formula, space group, method, remark, energy of mixing from AgHg3SbO6 and AgHg3BiO6 in the R-3c structure [meV/atom]
Ag2Hg6BiSbO12, No. 148, SevenNet-l3i5+D3(BJ) (machine-learned potential), doubtful: the cell and its end members may not have kept one structure, 0.603